When one impact of a neutral 25 eV Ar atom on H-terminated Si(111) (one H per surface Si atom) (normal incidence, aim point 0.1 Å from the highest-lying Si, line–atom distances 0.10 Å (H, 1.5 Å above top) and 0.10 Å (Si, at top), 0 K slab) is calculated with r²SCAN molecular dynamics (remark: one trajectory, not a mean), the final kinetic energy E_k of the atoms left behind after a 368 fs simulation is 1.42 eV, the ΔE_pot(t_end = 368 fs) is 11.32 eV and the total energy absorbed by the damping that represents the bulk at the final time of 368 fs is 4.91 eV.